Calculated properties

| Crystal | Space group | Case | Method | Remark | Result |
|---|---|---|---|---|---|
| Cs2Ni3S4 | No. 194 | vacant Cs site | r2SCAN+rVV10 with HSE06 band edges | - | transition level above valence band (+1/0) 0.65 eV; transition level below conduction band (+1/0) 1.73 eV; transition level above valence band (0/-1) 0.89 eV; transition level below conduction band (0/-1) 1.49 eV |
| Ge2SiS4 | No. 14 | F substituting for S, site multiplicity 4, Wyckoff letter e, coordinates 0.25 0.54 0.41 | HSE | further charges may be stable | transition level above valence band (+1/-1) 2.06 eV; transition level below conduction band (+1/-1) 0.98 eV |